Simulation summary

## Ge5Si (C2), neutral Cu interstitial (Cu_i), cell size N_atoms = 48
r2SCAN results
maximum host-atom displacement: 0.324 Å

## Na3Ca2TaO6 (Fddd), neutral Cu interstitial (Cu_i), cell size N_atoms = 24
r2SCAN results
maximum host-atom displacement: 0.824 Å

## Ba2La2NiTe2O12 (R-3), neutral Ni interstitial, 38-atom cell
r2SCAN results
maximum host-atom displacement: 0.335 Å

## La4NiGa3 (Pmm2), neutral antisite La on the Ni sublattice (La_Ni), cell size N_atoms = 32
r2SCAN results
maximum host-atom displacement: 0.979 Å

## Ca2GeP2 (Cmc2_1), neutral Li interstitial (Li_i), cell size N_atoms = 30
r2SCAN results
maximum host-atom displacement: 0.325 Å

## Rb2VBr6 (Fm-3m), neutral interstitial Rb (Rb_i), cell size N_atoms = 36
PBEsol results
maximum host-atom displacement: 1.450 Å

## TiSnTaS6 (Cm), neutral interstitial S (S_i), cell size N_atoms = 27
r²SCAN+D3(BJ) results
maximum host-atom displacement: 0.752 Å

## BaHSI (P6_3mc), neutral O interstitial (O_i), cell size N_atoms = 32
HSE06 results
maximum host-atom displacement: 0.682 Å

## Sc6RuBi2 (P-62m), neutral Sc vacancy defect (Vac_Sc) (12-fold site), cell size N_atoms = 27
r2SCAN results
maximum host-atom displacement: 0.166 Å

## BaLaCuO4 (I4mm), neutral O vacancy defect (Vac_O) (next to 1 Cu and 1 La), cell size N_atoms = 35
r2SCAN results
maximum host-atom displacement: 0.209 Å

## CrRh7 (Fm-3m), neutral O interstitial, 32-atom cell
r2SCAN results
maximum host-atom displacement: 0.412 Å

## Nb4WCr3N4 (Amm2), neutral Cr vacancy defect (Vac_Cr) (14-fold site), cell size N_atoms = 24
r2SCAN results
maximum host-atom displacement: 0.079 Å

## CsCOF3 (P2_1/c), neutral F vacancy defect (Vac_F) (4-fold site), cell size N_atoms = 24
HSE06 results
maximum host-atom displacement: 0.346 Å

## Zr4Bi3 (I-43d), neutral Zr interstitial, 28-atom cell
r2SCAN results
maximum host-atom displacement: 0.291 Å

## Pb3SnS4 (Pm), neutral interstitial Sn (Sn_i), cell size N_atoms = 32
rVV10 results
maximum host-atom displacement: 0.521 Å

## NbSi (P2_13), neutral H interstitial (H_i), cell size N_atoms = 32
r2SCAN results
maximum host-atom displacement: 0.112 Å